- HfSTe in P63mc, on the lattice of MoSTe: DFT-LDA density of states within about 0.2 eV of the Fermi level 0.890 states/eV per atom